Calculated properties

rhombohedral Ba2LuBiO6 (space group #148) / r²SCAN / density 8.09 g/cc / energy above the lowest-energy combination of other phases -98 meV/atom / cohesive energy 5.45 eV per atom
ε-dititanium nitride(1 1 0) surface / BEEF-vdW, on RPBE's structures / E_ads(O) from BEEF-vdW -3.24 eV